| Crystal | Symmetry | System | Theory | Remark | Result |
|---|---|---|---|---|---|
| O vacancy in a sandwich of amorphous Al2O3 between TaN(001) electrodes | - | 2.1 Å from the outermost atomic plane of the electrode at interface 2, coordinated by 3 Al and 1 Ta, 8.0×10¹³ cm⁻² | PBEsol | one site in one model; the defect moves or rebonds away from this site; not checked against measurements | E_form (EF = electrode Fermi level, μ referenced to molecular O2) 4.53 eV; relocation energy of oxygen from this site to the nearest interface (negative if favorable) -0.68 eV |
| Ru monomer on Cu(111) | - | - | transition-state theory on r2SCAN+rVV10 | this method missed its lab check on barriers; only a scale, as the barrier is under 3 kT | surface-diffusion hop rate per path, lowest-barrier direction, 25 °C 7.6e+11 s⁻¹; surface-diffusion hop rate per path, lowest-barrier direction, 100 °C 9e+11 s⁻¹; surface-diffusion hop rate per path, lowest-barrier direction, 250 °C 1.1e+12 s⁻¹; surface-diffusion hop rate per path, lowest-barrier direction, 400 °C 1.2e+12 s⁻¹ |
| corner-site Si–N bond hydrolysis of Si(OH)-NH in the Si4(NH)6 cage (cluster representing silicon nitride, H substituents on the other corners, water as solvent, H3PO4 as promoter) | - | explicit solvation by 3 further H2O, 1 mol dm⁻³ etchant, by an associative mechanism | ωB97M-V/SMD//B3LYP-D4 | this method missed its lab check; the vibrations don't confirm a saddle | relative free energy ΔG of the Si–O bond-breaking transition state TS5 at 25 °C (separated reactants taken as zero) -0.1 kJ mol⁻¹ |
| amorphous In-Ga-Zn-O (In:Ga:Zn = 1:1:4) | - | Zn atom (neighbours O at 1.88, 1.89 and 1.97 Å; nearest metal Zn at 2.95 Å; 2.38 Å from the defect) at an O vacancy (charge +2; the missing O was bonded to 1 In and 3 Zn; nearest metals In at 2.0 Å, Zn at 2.4 Å, Zn at 2.4 Å, Zn at 2.5 Å and Zn at 3.1 Å) | LAK on r2SCAN geometries | such values missed their lab check; a learned potential made the glass | ⁶⁷Zn NQCC (C_Q) 48.8 MHz; asymmetry parameter η of the electric field gradient tensor 0.58 |
| amorphous InGaZnO4 (a-InGaZnO4) | - | O atom (bonded to 1 In, 1 Ga and 2 Zn; 3.35 Å from the defect) at an O vacancy (charge +2; the missing O was bonded to 1 Ga and 2 Zn; nearest metals Zn at 2.2 Å, Ga at 2.5 Å, Zn at 2.8 Å, Ga at 3.1 Å and Ga at 3.5 Å) | r2SCAN | such values missed their lab check; a learned potential made the glass | ¹⁷O NMR quadrupolar coupling parameter C_Q 4.67 MHz; asymmetry parameter η of the electric field gradient tensor 0.35 |
| zincblende gallium(III) phosphide | - | Ru at an interstitial site (Ru_i) | r2SCAN with HSE06 band edges | a lower state may be missing | ZPL of the conduction-band-to-defect transition (initial charge state +1) 1.33 eV; structural relaxation energy after a defect of charge +1 captures an electron 0.20 eV; mean phonon energy ħω for electron capture at q = +1 28 meV; lower bound on the HR factor for electron capture at charge +1 7.2; classical barrier for electron capture by multiphonon emission at a center of charge +1 1.61 eV; FWHM at 300 K of the luminescence from electron capture by a centre of charge +1 0.25 eV |
| 3C-silicon carbide | - | substitutional Al on the C site (AlC) | r2SCAN with HSE06 band edges | this method missed its lab check on levels | ZPL energy for hole capture by the -1 charge state 1.96 eV; reorganisation energy λ for hole capture by a centre of charge -1 0.30 eV; average vibrational quantum for hole capture by a center of charge -1 78 meV; Huang–Rhys factor (lower bound) for hole capture in the -1 charge state 3.8; classical barrier height Eb for nonradiative h⁺ capture at q = -1 2.29 eV; emission linewidth at 300 K for hole capture by the -1 charge state 0.38 eV |
| GeO2/Ge(111) | - | O atom (bonded to 2 Ge at 1.75 to 1.79 Å with an angle of 135°; 0.6 Å into the amorphous GeO2 from the interface) in a stack | HSE06 | one small model of the interface | IAO partial charge on O in the ground state -0.84 e |
| AlH2Cl(a) → AlH2(a) + Cl(a) on Al3Sc(111)-Al/Sc | - | - | optB88-vdW//rev-vdW-DF2 | the same calculation in rev-vdW-DF2 missed its lab check; the saddle has no imaginary mode on a rigid slab | forward barrier Ea,fwd, referenced to the adsorbed reactant 0.05 eV; transition-state energy relative to the gas-phase reactant -1.66 eV |
| grain-boundary Mg in bcc Mo, S3 (112)[1-10] symmetric tilt boundary | - | one impurity atom per 0.73 nm² | r2SCAN | not checked against measurements | segregation energy to the free surface, referenced to a substitutional solute in bulk Mo, without solute migration to another surface site after cleavage (negative favours segregation) -1.44 eV |
| reaction Ti(CH3CH(CH3)O)(NH2)* → Ti(CH3CH(CH3)OH)(NH)* on N/Ti-terminated TiN(100) | - | - | rev-vdW-DF2 | - | N-H bond length in the transition state (breaking bond) 1.46 Å; dTS(O-H), forming bond 1.17 Å; TS imaginary mode frequency with a frozen slab (absolute value) 1100 1/cm; net Bader charge of the adsorbate at the transition state 0.07 e; zero-point energy correction to the forward activation energy -0.14 eV |
| SiH3N(C(CH3)(NCH(CH3)2))(CH(CH3)2) adsorbate on the Co/Si-terminated CoSi2(110) slab | - | - | r2SCAN+rVV10//rev-vdW-DF2 | the same calculation in rev-vdW-DF2 missed its lab check; some starts fell apart, so it may be short-lived | energy of adsorption (negative = exothermic) -0.80 eV; ΔEf [CH4(g)/NH3(g)/SiH4(g)/H2(g) reference] 6.60 eV |
| MoS2/Al2Se3 heterobilayer with polar α-In2Se3-type Al2Se3 | - | 2×2 top layer, 30° interlayer rotation, √3×√3 polar bottom layer strained to fit, its intrinsic dipole pointing away from MoS2 above its sixfold side | rev-vdW-DF2 with spin-orbit coupling | not checked against measurements | valence band maximum relative to the vacuum above (at K in the supercell's folded zone) -6.094 eV; fraction of the VBM state localized on layer 1 from the bottom 0.00 %; fraction of the VBM state localized on layer 2 from the bottom 100 %; conduction band minimum relative to the vacuum above (at M in the supercell's folded zone) -5.014 eV; CBM weight on layer 1 from the bottom 97 %; CBM weight on layer 2 from the bottom 3 % |
| RuAl | Pm-3m | randomly placed interstitial H atoms, 6.1 per 100 lattice sites | r2SCAN on PBEsol geometries | - | N(EF) 0.69 states/(eV atom) |
| clean ruthenium (0001) surface | - | reaction CoCp(CO)2 → CoCp(CO)2* (between the inhibitors; CoCp(CO)2 = dicarbonyl(cyclopentadienyl)cobalt) at a full inhibitor layer of (dimethylamino)trimethylsilane (bound by SiMe3(NMe2) → SiC5H14N* + ½ H2; 1.9 per nm²), 10 Pa gas pressure, 1.57 nm² cell | transition-state theory on r2SCAN+rVV10 | not checked against measurements; from a constrained structure, not a true saddle; other bonds change too; the inhibitors move aside, over an unknown barrier; the top may be a constrained point on the way into the layer; with estimated vibrations | lg(r_net / s⁻¹) per site, competing pathways excluded, T = 150 °C -5.6; lg(r_net / s⁻¹) per site, competing pathways excluded, T = 250 °C -4.8; lg(r_net / s⁻¹) per site, competing pathways excluded, T = 350 °C -4.2 |
| first transition state in the aqueous cleavage of the Si-H bond of Si(SiH3)3-H (a cluster model of silicon) by OH⁻ | - | 3 further explicit waters, etchant at 1 mol/L, associative path; at this point: Si-O forms | ωB97M-V/SMD//B3LYP-D4 | - | WBI(Si–H_leaving) 0.80; net atomic charge of the silicon centre from intrinsic atomic orbitals 0.15 e; leaving H atom charge (IAO) -0.25 e; Wiberg bond index of the forming Si–O bond 0.20 |
| adsorbate-free W(110) | - | surface W atom (bonded to 10 W, and to Hf of the adsorbate; level with the adsorbate-free surface's top heavy atom) beside intact adsorbed HfCl4, θ = 0.88 nm⁻² | PBEsol ΔSCF on r2SCAN+rVV10 geometries | its lab check passed, but had no case like this | BE(W 4f7/2) relative to the Fermi edge with single-line experimental calibration 30.86 eV; W 4f7/2 binding energy shift relative to the substrate peak -0.53 eV |
| monoclinic hafnia | - | substitutional Cr on the Hf site (CrHf), most stable geometry for each charge state | r2SCAN | not checked against measurements | defect relaxation volume in charge state -1 at EF = E_VBM -1.4 Å3; trace of the relaxation volume tensor for q = -1, EF at the CBM -2.3 Å3 |
| (11-20) slab in vacuum with 10 cation layers cleaved from bulk wurtzite ZnO (space group P6_3mc) | - | without adsorbed species | r2SCAN+rVV10 | the same calculation in HSE06 missed its lab check; the k-mesh can miss a band edge | E_vac − E_VBM(bulk) averaged over both surfaces 6.25 eV |
| beta-Si3N4 | P63/m | P on Si's site next to interstitial H, net spin 0 μB at charge 0 and 1 μB at charge -1 | DD-r2SCAN | it has rearranged away from the named sites; one charge is never the lowest (negative U) | configuration coordinate displacement ΔQ for the 0/-1 transition 3.14 amu^½ Å; peak atomic displacement for the 0/-1 charge-state pair 0.46 Å |
| third transition state in the aqueous cleavage of the Si-O bond of Si(OSiH3)3-OH (a cluster model of SiO2) by HF with acetic acid | - | 3 further explicit waters, etchant at 1 mol/L, its parts already together, associative path; at this point: Si-O breaks | ωB97M-V/SMD//B3LYP-D4 | - | WBI(Si–O_leaving) 0.21; net atomic charge of the silicon centre from intrinsic atomic orbitals 1.95 e; leaving O atom charge (IAO) -0.74 e |
| ferroelectric LN | - | substitutional Mo on the Li site (MoLi) | HSE06 | a further charge may be stable | q_max (stable charge states) 5 e; lowest stable net charge -1 e |
| aqueous [Co(C5H10NO2S)(H2O)3]⁺ | - | octahedral, quartet, ligand bound by 1 amine N, 1 carboxyl O and 1 thioether S; ligand, in any protonation state: L-methioninate | B3LYP-D4/C-PCM with no outer waters | - | r(Co–O_carboxyl) 2.078 Å; Co–N coordination bond length for the ligand's amine group 2.120 Å; bond length from Co to the ligand's thioether S 2.529 Å; minimum Co–O(H2O) bond distance 2.129 Å; longest Co–OH2 bond length 2.177 Å |
| amorphous In-Ga-Zn oxide (In:Ga:Zn = 1:3:2) | - | O atom (bonded to 2 In and 1 Ga at 1.84 to 2.16 Å), defect-free, quenched sample 5 | HSE06 on r2SCAN geometries | such values missed their lab check; a learned potential made the glass | ¹⁷O NMR quadrupolar coupling parameter C_Q 6.06 MHz |